Computed values

crystal & symmetry & method & calculated band gap [eV] \\
\hline
Ir6SnGe & P42/mcm & MS1 & 0.00 \\